1. Co(0001) (clean surface), surface Co atom (bonded to 9 Co, and to 2 C of the adsorbate; 0.1 Å above the adsorbate-free surface's top heavy atom) beside intact adsorbed CoCp2, surface coverage 1.19 nm⁻²: PBEsol ΔSCF on r2SCAN+rVV10 geometries (remark: its lab check passed, but had no case like this; partly dissociated, with a bond stretched by over 18%; at best metastable, as a reacted form is lower; about the mean of a spin-split line) Co 2p3/2 chemical shift referenced to the substrate's own Co 2p3/2 line -0.20 eV